When the point defect V<sub>Ag</sub><sup>×</sup> in Ag<sub>3</sub>HfF<sub>7</sub> (silver hafnium fluoride) in Cm, No. 8 is calculated with r2SCAN+rVV10, the change in net magnetic moment per vacancy is 0.99 μB.

When a neutral O vacancy in Ca3TeO6 in R-3 is calculated with r2SCAN meta-GGA, the change in net magnetic moment per vacancy is 0.00 μB.

When the point defect V<sub>Y</sub><sup>×</sup> in Y-Co-Cu compound Y<sub>2</sub>Co<sub>2</sub>Cu in Immm, No. 71 is calculated with r2SCAN meta-GGA, the change in net magnetic moment per vacancy is 0.46 μB.

We ran r2SCAN+rVV10 on the point defect V<sub>Te</sub><sup>×</sup> in BaCu<sub>2</sub>Te<sub>2</sub> (barium copper telluride) in Pnma, No. 62 and found that its change in net magnetic moment per vacancy is 0.00 μB.

When the point defect V<sub>O</sub><sup>×</sup> in pyrochlore Gd<sub>2</sub>Ti<sub>2</sub>O<sub>7</sub> is calculated with r2SCAN meta-GGA, the change in net magnetic moment per vacancy is 1.99 μB.

When the point defect V<sub>Si</sub><sup>×</sup> in Sr<sub>2</sub>BeSi<sub>2</sub>O<sub>7</sub> in P-42<sub>1</sub>m, No. 113 is calculated with r2SCAN meta-GGA, the change in net magnetic moment per vacancy is 0.00 μB.

When the point defect V<sub>Zr</sub><sup>×</sup> in Zr<sub>3</sub>Te<sub>2</sub>S<sub>4</sub> in P3m1, No. 156 is calculated with r2SCAN meta-GGA, the change in net magnetic moment per vacancy is 0.00 μB.

When the point defect V<sub>Zn</sub><sup>×</sup> in ordered Mg<sub>0.8</sub>Zn<sub>0.2</sub>Se in P2<sub>1</sub>, No. 4 is calculated with r2SCAN meta-GGA, the change in net magnetic moment per vacancy is 0.00 μB.

We ran r2SCAN+rVV10 on the point defect V<sub>Bi</sub><sup>×</sup> in Li-La-Bi compound LiLaBi<sub>2</sub> in P4/nmm, No. 129 and found that its change in net magnetic moment per vacancy is 0.00 μB.

We ran r2SCAN meta-GGA on the point defect V<sub>Zn</sub><sup>×</sup> in Heusler CuAuZn<sub>2</sub> in Fm-3m, No. 225 and found that its change in net magnetic moment per vacancy is 0.00 μB.

We ran r2SCAN meta-GGA on a neutral Cr vacancy in MgInCrS4 in Imma and found that its change in net magnetic moment per vacancy is 4 μB.

We ran r2SCAN meta-GGA on a neutral Cu vacancy in Cu2BeSnTe4 in I-4 and found that its change in net magnetic moment per vacancy is 0.00 μB.

When the point defect V<sub>Ag</sub><sup>×</sup> in AgMgGaSe<sub>3</sub> (silver magnesium gallium selenide) in C222<sub>1</sub>, No. 20 is calculated with r2SCAN+rVV10, the change in net magnetic moment per vacancy is 0.00 μB.

We ran r2SCAN meta-GGA on the point defect V<sub>O</sub><sup>×</sup> in Bi<sub>2</sub>Si<sub>3</sub>O<sub>9</sub> in P6<sub>3</sub>/m, No. 176 and found that its change in net magnetic moment per vacancy is 0.00 μB.

We ran r2SCAN+rVV10 on a neutral Se vacancy in CsLa2CuSe4 in Cmcm and found that its change in net magnetic moment per vacancy is 0.00 μB.

We ran r2SCAN meta-GGA on the point defect V<sub>Co</sub><sup>×</sup> in Co-Pt compound CoPt<sub>8</sub> in I4/mmm, No. 139 and found that its change in net magnetic moment per vacancy is -4.39 μB.

When the point defect V<sub>N</sub><sup>×</sup> in Ti<sub>3</sub>SnN<sub>2</sub> (titanium tin nitride) in P6<sub>3</sub>/mmc, No. 194 is calculated with r2SCAN meta-GGA, the change in net magnetic moment per vacancy is 0.00 μB.

When a neutral Rh vacancy in ScRhSi in Pnma is calculated with r2SCAN meta-GGA, the change in net magnetic moment per vacancy is 0.00 μB.

We ran r2SCAN meta-GGA on a neutral Fe vacancy in Fe4Co3Si3 in R3m and found that its change in net magnetic moment per vacancy is -1.96 μB.

When a neutral Se vacancy in Cu2ZnSiSe4 in Pmn21 is calculated with r2SCAN+rVV10, the change in net magnetic moment per vacancy is 0.00 μB.

We ran r2SCAN meta-GGA on a neutral Cu vacancy in BaCu2SnS4 in P3121 and found that its change in net magnetic moment per vacancy is 0.00 μB.

We ran r2SCAN+U on a neutral O vacancy in Li6Ni9(PO4)8 in P-1 and found that its change in net magnetic moment per vacancy is 0.00 μB.

When the point defect V<sub>N</sub><sup>×</sup> in ordered Hf<sub>1.5</sub>Zr<sub>0.5</sub>N in C2/m, No. 12 is calculated with r2SCAN meta-GGA, the change in net magnetic moment per vacancy is 0.00 μB.

When the point defect V<sub>N</sub><sup>×</sup> in antiperovskite Cr<sub>3</sub>GaN in Pm-3m, No. 221 is calculated with GGA-PBEsol, the change in net magnetic moment per vacancy is 0.00 μB.